Simulation summary

Crystal; Case; Method; Remark; Result
rearranged form of amorphous HfO2 with F, then modified (O replaced by 2 F: 0.8 per nm²); recoil ejection of HfF from the surface, single-trajectory MD, 16.41 eV recoil of the whole HfF group along the outward surface normal, 2 Hf-O and 5 Hf-F bonds to the surface, Hf 1.77 Å below the highest atom, 1.19 nm² cell, 0 K, departing fragment including ligands taken along by the kicked atoms and excluding any that broke off; r2SCAN molecular dynamics; "may be off, as the trajectory didn't conserve energy well; a learned potential made the glass"; "peak restoring force F_max on the ejecting fragment 6.87 eV/Å; fragment rise at F_max 1.18 Å"
P substituting for Mo at the coincidence interface of tetragonal MoSi2(110) with β-Si3N4(0001); one solute atom per 0.53 nm², matched at 3:1 surface cells, rotated by 29.9°, Si3N4 strained by 3.1% and 2.8%; PBEsol; "the same calculation in r2SCAN missed its lab check; an idealized interface, with no sites tried inside the Si3N4; the fracture surfaces are metastable"; solute-induced change in the work of separation per solute atom in the Rice-Wang model, solute on the MoSi₂ side after fracture (negative = embrittling) 0.04 eV